1. amorphous SiO2 surface with an OH density of 4.1 nm⁻², reaction O-H* + Ir(acac)3 → O-Ir(acac)2* + Hacac (Ir(acac)3 = tris(acetylacetonato)iridium) at a full inhibitor layer of (dimethylamino)trimethylsilane (bound by SiMe3(NMe2) + H* → SiC3H9* + C2H7N; 2.8 per nm²), less one molecule per cell,, 1.45 nm² cell, gas at 10 Pa: transition-state theory on optB88-vdW//r2SCAN+rVV10 (remark: not checked against measurements; one patch of a glass that a learned potential made; the slab has a lower form; with estimated vibrations) −k_B d ln k_des/d(1/T) of the gaseous product at 250 °C 0.96 eV, decadic logarithm of the rate constant for release of the gaseous product from the surface in s⁻¹ at 250 °C 8.6
2. low-density amorphous structure of InGaZnO4 at 4.75 grams per cubic centimetre, O atom (bonded to 1 In, 1 Ga and 1 Zn; 2.70 Å from the defect) at an O vacancy holding two H (charge +2; as one H on metal and a hydroxyl; the missing O was bonded to 2 In and 1 Zn; nearest metals In at 2.0 Å, Zn at 2.5 Å, Zn at 2.8 Å, Zn at 3.7 Å and Ga at 4.0 Å): LAK on r2SCAN geometries (remark: such values missed their lab check; a learned potential made the glass; includes a lasting rearrangement of the glass) C_Q(¹⁷O) 4.40 MHz
3. the reaction PF2* → PF* + F* on Ru(0001): harmonic transition-state theory on optB88-vdW//rev-vdW-DF2 (remark: the same calculation in rev-vdW-DF2 missed its lab check on barriers) log10 of the rate constant of the forward reaction in s⁻¹ at 200 °C 6.5, log10 of the rate constant of the forward reaction in s⁻¹ at 300 °C 7.7, log10 of the rate constant of the forward reaction in s⁻¹ at 400 °C 8.5, log10 k_b (s⁻¹ per site, unit coverages) at 300 °C 5.6
4. asymmetric 48.9° grain boundary (1 -4 0)/(-10 -2 7) (Σ51) in bcc Mo: r2SCAN V_exc per unit area 0.25 Å, minimum Mo–Mo separation 2.43 Å
5. Br-Si(100) surface (2×1, 1 Br on each dimer atom), etch step (*Si)2(*SiBr)SiBr + HCl(g) → (*Si)2SiBrCl + *SiHBr (HCl breaking the Si-Si dimer bond), 1.18 nm² cell: HSE06-D3(BJ)//r2SCAN+rVV10 (remark: its k-points omit Γ, so the gap may be too wide) calculated E_g of the thin slab before reaction, surface states included 1.93 eV, vacuum-aligned HOMO level of the starting slab -6.26 eV, E_LUMO (slab, before reaction, vs. vacuum) -4.33 eV, calculated E_gap (thin slab, incl. surface states, TS) 1.98 eV, calculated band gap of the thin slab with adsorbed products, including surface states 1.97 eV
6. inward diffusion of C at the Si-terminated NbSi2(10-12) surface, 1.0 C atoms/nm², from its most stable site on the surface to that up to 2.15 Å deep: BEEF-vdW on rescaled rev-vdW-DF2 geometries (remark: not checked against measurements) overall energy barrier without zero-point correction 1.18 eV
7. fluorinated monoclinic HfO2(-111), with 18.3 F per nm², ligand transfer F* + SiCl2(CH3)2 → Cl* + SiFCl(CH3)2, which hands Cl to a top Hf atom (originally bonded to 5 F and 3 O), 1.31 nm² cell: HSE06-D3(BJ)//r2SCAN+rVV10 (remark: r2SCAN+rVV10 missed its lab check on barriers; a lower path may exist; the starting site has a lower form; the surface is metastable, as it has a lower form) intrinsic activation energy (relative to the adsorbed reactant) 1.43 eV, energy of the TS referenced to the separated reactants 0.72 eV, E_TS − E_intermediate for the reverse step 0.78 eV
8. N on O's site near the interface of amorphous Al2O3 on amorphous InGaZnO4, 2.5 Å into the amorphous InGaZnO4 from interface 1: HISS (remark: one site in one model; a nearby site is lower; a lower state of another sort isn't counted; includes a wider rearrangement of the stack; its depth differs with its charge; the same calculation in HSE06 missed its lab check) +3/+2 trap level above the valence band edge of amorphous InGaZnO4 2.13 eV